According to dielectric-dependent range-separated hybrid r2SCAN, Mo on W's site beside a vacancy of S in free-standing monolayer 2H-WS2 has an equilibrium charge state at midgap of 0.00 e, a most positive stable charge state of 0.00 e and a lowest accessible stable charge state q of -1 e.
According to r2SCAN+rVV10, O adatom on free-standing monolayer 2H-MoS<sub>2</sub> has an equilibrium charge state at midgap of 0.00 e.
At the rev-vdW-DF2 level, O2 on Se's site in free-standing monolayer 2H-WSe2 shows an equilibrium charge state at midgap of 0.00 e.
According to HSE06, W substituting for Mo in free-standing monolayer 2H-MoSe<sub>2</sub> has an equilibrium charge state at midgap of 0.00 e and a sole stable charge state of 0.00 e.